Calculations on CuFeCr4S8 (F-43m) with r2SCAN+U and HSE06 (remark: signs depend on the cell's orientation) yield a piezoelectric charge coefficient d14 of -0.6 pC/N.
Calculations on lithium orthothioborate (Pnma) with DFT-r2SCAN yield an rms displacement of S along the a axis at 298 K of 0.140 Å, a r.m.s. amplitude of vibration of sulfur parallel to the b axis at 298 K of 0.124 Å and a root-mean-square displacement of sulfur along the c axis at 298 K of 0.126 Å.